Computed values

antipolar orthorhombic (Pbca) Hf₀.₅Zr₀.₅O₂ doped with 9.38 cat.% Pb, charge-compensated by oxygen vacancies on 4.69% of the O sites, fully relaxed, single Zr₁₅Hf₁₄Pb₃O₆₁ SQS
functional: PBEsol
remark: not checked against measurements
energy difference from the polar Pca2_1 phase, E − E(Pca2_1): -9.1 meV per formula unit

Ce-doped antipolar orthorhombic HfO₂ (Pbca, 12.5% cation substitution, dopants filling neighboring cation planes one after another, planes normal to the polar-phase b axis), variable-cell relaxation to zero stress, Hf₂₈Ce₄O₆₄ supercell
functional: PBEsol
remark: not checked against measurements
energy difference from the polar Pca2_1 phase, E − E(Pca2_1): -9.0 meV per formula unit